Crystal  Symmetry  System  Method  Remark  Result  expt.
triclinic Cl₄O₂F₆  P-1  -  r²SCAN+rVV10  -  density 2.33 g/cm³; formation energy ΔE_cp relative to the most competing phases 31 meV per atom; crystal binding energy relative to isolated atoms 1.86 eV/atom  -
monoclinic TaAu₂RbSe₄  P2  -  r2SCAN  -  calculated bandgap 1.2 eV  -
hexagonal Fe₃Mn₃TiP₄  P-6m2  -  r2SCAN  -  maximum on-site magnetic moment 2.86 μ_B; net magnetization 1.16 T; abs((N_↑ − N_↓)/(N_↑ + N_↓)) at E_F 15 %; ferromagnetic stabilization energy relative to the lowest competing magnetic order 5 meV per magnetic atom  -
orthorhombic rubidium tribromide  Pnma  -  r2SCAN  -  formation energy from the elements -1.1 eV/atom  formation enthalpy = -100 kcal/mol (298 K)
monoclinic TaTlOCl₄  C2  -  r²SCAN+rVV10  -  bulk modulus K 25 GPa  -
BaZnSiO4  Cc  -  PBE  -  magnetic moment per atom 0.0 μ_B/atom  -
tetragonal Co₂TaB₄  P-4m2  -  r2SCAN  -  volume per atom 8 Å^3/atom  -
tetragonal OsEu₂H₆  I4/mmm  -  r2SCAN  -  magnetic moment per atom 1.6 μ_B/atom  -
cubic InNiCl₃  Pm-3m  -  HSE06+D3  -  formation energy from the elements -1.1 eV/atom  -
SrCa2WO6  R3  compare: mixture  RPBE  -  V_0 (RPBE) 14.43 Å^3/atom; formation energy computed using the RPBE functional -2.616 eV/atom  -
cubic InCuNiMn  F-43m  -  r2SCAN  -  modulus of rigidity (G) 43 GPa; Young modulus 116 GPa  -
SmFeN2  P4/mmm  -  r2SCAN  4f levels left out  calculated bandgap 0.0 eV  -
Ba2PdO2Cl2  I4/mmm  -  PBE  -  volume per atom 21 Å^3/atom  -
orthorhombic CuBaF₄  Cmcm  -  HSE06  -  magnetic moment per atom 0.0 μ_B/atom  -
cubic GaZnVTi  F-43m  -  r2SCAN  -  magnetic moment per atom 1.0 μ_B/atom  -
rhombohedral gold oxychloride  R-3  -  HSE06  -  calculated bandgap 2.4 eV  -
rhombohedral CrAlO₃  R3c  -  r2SCAN  -  density 4.63 g/cm³; formation energy ΔE_cp relative to the most competing phases 24 meV per atom; crystal binding energy relative to isolated atoms 5.97 eV/atom  -
Co3(BO3)2  Pnnm  -  r²SCAN+U+rVV10  -  magnetic moment per atom 0.0 μ_B/atom  -
LiNbN2  Pc  -  r2SCAN  -  calculated bandgap 1.8 eV  -
triclinic Ta₂Cr₂La₃O₁₂  P1  -  PBE  -  maximum on-site magnetic moment 2.11 μ_B; net magnetization 0.24 T; abs((N_↑ − N_↓)/(N_↑ + N_↓)) at E_F 100 %; ferromagnetic stabilization energy relative to the lowest competing magnetic order 15 meV per magnetic atom  -
tetragonal ZrPt₂F₈  I422  -  r2SCAN  -  formation energy from the elements -2.3 eV/atom  -
tetragonal PbMg₄BaSb₂  P4/mmm  -  HSEsol  -  formation energy from the elements -0.6 eV/atom  -
triclinic KSi₃AsS₅  P1  -  r2SCAN  -  formation energy from the elements -0.8 eV/atom  -
triclinic AuLi₂F₅  P-1  -  DD-r²SCANH with spin-orbit coupling  -  calculated bandgap 6.4 eV  -